First-principles data

| formula | symmetry | system | functional | remark | result |
|---|---|---|---|---|---|
| La5Sn3 | P6_3/mcm | biaxial ε∥ = +2%, (10-10) plane | GGA-PBEsol | - | electronic DOS in a window of about ±0.4 eV centered on the Fermi energy 1.118 states/eV per atom; elastic strain energy 6.053 meV atom⁻¹; mean in-plane stress σ∥ (positive = tensile) 1.566 GPa |
| Al13Os4 | C2/m | - | PW91 | - | electronic DOS in a window of about ±0.4 eV centered on the Fermi energy 0.252 states/eV per atom |
| Sn8C5Ge3 | Pm | at 10 GPa | DFT-LDA | - | electronic DOS in a window of about ±0.4 eV centered on the Fermi energy 0.290 states/eV per atom |
| NiMn | P4/mmm | - | LAK | doubtful: the run may have ended in a false, metastable or unconverged electronic or spin state | electronic DOS in a window of about ±0.4 eV centered on the Fermi energy 0.592 states/eV per atom; max. atomic spin moment ms 3.559 μB |
| Fe7Co4Ni3 | P4/mmm | - | GGA-PBE | - | electronic DOS in a window of about ±0.4 eV centered on the Fermi energy 1.047 states/eV per atom; spin polarization P close to the Fermi level -69.68 %; max. atomic spin moment ms 2.707 μB |
| MnFeCoNi | Pmm2 | ε_[100] = +0.8%, uniaxial | GGA-PBEsol | - | electronic DOS in a window of about ±0.4 eV centered on the Fermi energy 1.245 states/eV per atom; max. atomic spin moment ms 2.365 μB; elastic strain energy 0.542 meV atom⁻¹; uniaxial stress σ (positive in tension) 2.226 GPa |
| MnFePt | Fmm2 | -4.5% uniaxial strain along [001] | GGA-PBE | - | electronic DOS in a window of about ±0.4 eV centered on the Fermi energy 1.113 states/eV per atom; max. atomic spin moment ms 2.589 μB; uniaxial stress σ (positive in tension) -6.224 GPa |
| Fe6Co5Ni | Pmmm | -1.6% uniaxial strain along [010] | GGA-PBE | - | electronic DOS in a window of about ±0.4 eV centered on the Fermi energy 0.844 states/eV per atom; spin polarization P close to the Fermi level -61.78 %; max. atomic spin moment ms 2.805 μB; elastic strain energy 1.190 meV atom⁻¹; uniaxial stress σ (positive in tension) -2.147 GPa |
| CoNi4Si10 | I4/m | +3% shear deformation between [001] and [100] | DFT-LDA | - | electronic DOS in a window of about ±0.4 eV centered on the Fermi energy 0.227 states/eV per atom; elastic strain energy 4.166 meV atom⁻¹; τ 3.435 GPa |
| Sn4C9Si3 | P3m1 | at 8 GPa | rVV10 | - | electronic DOS in a window of about ±0.4 eV centered on the Fermi energy 0.166 states/eV per atom |
| face-centered cubic Ru | - | - | GGA-PBE | - | electronic DOS in a window of about ±0.4 eV centered on the Fermi energy 1.116 states/eV per atom |
| TiSn3S4Te4 | C2/m | +3.6% shear strain between [100] and [010] | GGA-PBEsol | - | electronic DOS in a window of about ±0.4 eV centered on the Fermi energy 0.402 states/eV per atom; elastic strain energy 2.339 meV atom⁻¹; τ 0.773 GPa |